Calculated properties

According to PET-OMAD-S (machine-learned potential), neutral antisite Sb on the Te sublattice (SbTe) (site 1 of 4) in Pb1 Sb4 Te7 (P-3m1) (relative to the pure elements, supercell of 36 atoms) (remark: doubtful: it includes the strain energy of another functional's geometry) has an E_form of 0.53 eV. At the PET-OMat-S (machine-learned potential) level, neutral antisite Ag on the Ta sublattice (AgTa) in Ag1 S3 Ta1 (Cmcm) (relative to the pure elements, supercell of 30 atoms) shows an E_form of 4.49 eV. According to GGA-PBE, a neutral Si vacancy in HfZr3Si4S4 (I4mm) (24-atom cell, from the pure elements) (remark: doubtful: it includes the strain energy of another functional's geometry) has an E_form of 2.10 eV. At the r²SCAN level, neutral interstitial C (C_i) in hexagonal Ta5Si3 (32-atom cell, Ta-rich growth conditions) shows an E_form of -3.08 eV. According to GGA-PBE, a neutral N-site vacancy (VN) (site 2 of 4) in alpha-Si3N4 (28-atom cell, Si-rich growth conditions) (remark: doubtful: it includes the strain energy of another functional's geometry) has an E_form of 3.55 eV. According to GGA-PBE, a neutral C vacancy (next to 2 Si and 2 Ta) in TiSiTaC3 (Imm2) (30-atom cell, from the pure elements) has an E_form of 1.19 eV. At the r²SCAN level, a neutral C vacancy in Zr2CSn MAX phase (P63/mmc) (32-atom cell, from the pure elements) shows an E_form of 3.36 eV. According to AM05, a neutral N-site vacancy (VN) (site 1 of 3) in In1 N4 Sc3 (Fmmm) (relative to the pure elements, supercell of 32 atoms) (remark: doubtful: it includes the strain energy of another functional's geometry) has an E_form of 2.50 eV. At the PET-OMat-S (machine-learned potential) level, a neutral Ba vacancy (site 1 of 2) in 4H-BaRuO3 (P63/mmc) (40-atom cell, from the pure elements) shows an E_form of 5.21 eV. According to rVV10, a neutral Br-site vacancy (VBr) (site 2 of 2) in Br3 Cl3 Ru2 (Amm2) (relative to the pure elements, supercell of 32 atoms) has an E_form of 2.40 eV. At the GGA-PBEsol level, a neutral Ge-site vacancy (VGe) (site 1 of 2) in Ge3 Si5 Ti8 (P2/m) (relative to the pure elements, supercell of 32 atoms) shows an E_form of 2.18 eV. According to GGA-PBE, a neutral Si-on-Ge antisite (site 3 of 4) in Ge4SiC (P3m1) (24-atom cell, from the pure elements) has an E_form of -0.08 eV.